Calculated properties

[PBEsol] CrB-type YGe: density of states within about 0.2 eV of the Fermi level = 0.488 states/eV per atom, mean Fermi velocity = 4.775 10⁵ m/s
[r2SCAN+D3(BJ)-ATM] AuNaS₂O₈ (P2₁/c), neutral vacant Na site, 48-atom cell: calculated widest gap near the Fermi level = 2.143 eV, calculated gap between filled and empty levels = 0.000 eV
[PBEsol] cubic zirconium vanadate (Pa3̄), La substitutional on Zr, 1 in 4: substitution energy = 2.57 eV
[AM05] NiTiSc (P6̄2m), Hf substitutional on Ti, 1 in 9: density of states within about 0.4 eV of the Fermi level = 0.904 states/eV per atom